Computed values

Task: estimate the r2SCAN+U result for Ba₂FeGe₂O₇ (P4̄2₁m).
Answer: largest altermagnetic splitting between spin-up and spin-down bands 0.00 eV, mean altermagnetic spin-splitting energy ⟨ΔE⟩ 0.000 eV and stabilization energy of the best altermagnetic state over the best non-altermagnetic state 0.0 meV per magnetic atom

Task: estimate the r2SCAN+U result for MnFe₂O₂F₄ (Pbcn).
Answer: largest altermagnetic splitting between spin-up and spin-down bands 0.03 eV, mean altermagnetic spin-splitting energy ⟨ΔE⟩ 0.003 eV and stabilization energy of the best altermagnetic state over the best non-altermagnetic state 13.1 meV per magnetic atom

Task: estimate the r²SCAN result for the zinc manganese fluoride ZnMnF₄ (I4₁md).
Answer: largest altermagnetic splitting between spin-up and spin-down bands 0.20 eV, mean altermagnetic spin-splitting energy ⟨ΔE⟩ 0.053 eV and stabilization energy of the best altermagnetic state over the best non-altermagnetic state 6.9 meV per magnetic atom

Task: estimate the r²SCAN result for the strontium lanthanum ruthenium oxide Sr₂LaRuO₆ (P2₁).
Answer: largest altermagnetic splitting between spin-up and spin-down bands 0.13 eV, mean altermagnetic spin-splitting energy ⟨ΔE⟩ 0.022 eV and stabilization energy of the best altermagnetic state over the best non-altermagnetic state 0.1 meV per magnetic atom

Q: What does r²SCAN give for Sm4Fe3PdO12 (P21/c)?
A: The largest altermagnetic splitting between spin-up and spin-down bands is 0.37 eV and the mean altermagnetic spin-splitting energy ⟨ΔE⟩ is 0.119 eV.

Q: What does r2SCAN+U give for alpha-ferric oxide?
A: The largest altermagnetic splitting between spin-up and spin-down bands is 0.42 eV, the mean altermagnetic spin-splitting energy ⟨ΔE⟩ is 0.070 eV and the stabilization energy of the best altermagnetic state over the best non-altermagnetic state is 82.8 meV per magnetic atom.

Q: What does r²SCAN give for BaLaCuGaO5 (Cc)?
A: The largest altermagnetic splitting between spin-up and spin-down bands is 0.06 eV, the mean altermagnetic spin-splitting energy ⟨ΔE⟩ is 0.006 eV and the stabilization energy of the best altermagnetic state over the best non-altermagnetic state is 0.1 meV per magnetic atom.

Q: What does r2SCAN+U give for FeTiO₃ (iron(II) titanate) (Cc)?
A: The largest altermagnetic splitting between spin-up and spin-down bands is 0.07 eV, the mean altermagnetic spin-splitting energy ⟨ΔE⟩ is 0.019 eV and the stabilization energy of the best altermagnetic state over the best non-altermagnetic state is 1.7 meV per magnetic atom.

Task: estimate the r2SCAN+U result for CoO₂ (cobalt dioxide) (Ima2).
Answer: largest altermagnetic splitting between spin-up and spin-down bands 0.26 eV, mean altermagnetic spin-splitting energy ⟨ΔE⟩ 0.042 eV and stabilization energy of the best altermagnetic state over the best non-altermagnetic state 365.0 meV per magnetic atom

Task: estimate the r2SCAN+U result for FeVO₃F (Cc).
Answer: largest altermagnetic splitting between spin-up and spin-down bands 0.65 eV, mean altermagnetic spin-splitting energy ⟨ΔE⟩ 0.075 eV and stabilization energy of the best altermagnetic state over the best non-altermagnetic state 5.8 meV per magnetic atom

Q: What does r2SCAN+U give for MnGaO2(OH)2 (Fdd2)?
A: The largest altermagnetic splitting between spin-up and spin-down bands is 0.29 eV, the mean altermagnetic spin-splitting energy ⟨ΔE⟩ is 0.106 eV and the stabilization energy of the best altermagnetic state over the best non-altermagnetic state is 5.8 meV per magnetic atom.

Q: What does r2SCAN+U give for NiRuO₂(OH)₂ (Fdd2)?
A: The largest altermagnetic splitting between spin-up and spin-down bands is 0.27 eV, the mean altermagnetic spin-splitting energy ⟨ΔE⟩ is 0.045 eV and the stabilization energy of the best altermagnetic state over the best non-altermagnetic state is 0.0 meV per magnetic atom.